First-principles data

compound  system  method  remark  segregation energy from the film's middle (negative if favorable) [eV per Ga]
a free-standing (100) film of 6 cation layers cut from polar orthorhombic (Pca21) Hf0.5Zr0.5O2  polar axis c, Hf and Zr in alternate planes, 1×2 cell, bare, doped with 2 Ga for Hf and 1 O vacancy per 51 Å² cell, dopants in the second cation layer at the face with the lower vacuum level before doping  one-shot HSE06 on r²SCAN+rVV10 orbitals and geometries  the same calculation in r2SCAN+rVV10 missed its lab check; the doped film is only metastable; the doped film is only metastable with the dopants in the middle  -0.535